r²SCAN+rVV10 run on HfO2 (amorphous, 6.7 surface F per nm²), MoCl5 adsorbed, 1.19 nm² supercell (remark: not checked against measurements; one patch of a glass that a learned potential made; the slab has a lower form) finished: molecular adsorption energy (negative if bound) = -1.77 eV
r²SCAN+rVV10 run on bare TiN(100), bis(1-dimethylamino-2-propoxo)copper adsorbed, 1.78 nm² cell (remark: the adsorbed molecule has a nearly broken bond) finished: change in the cell's dipole moment on adsorption (positive if its positive end points outward) = 0.76 e Å, change in work function on adsorption = -0.77 eV, zero-point correction to the adsorption energy = 0.02 eV, harmonic entropy of adsorption (250 °C, 1 bar) = -231 J/(mol K)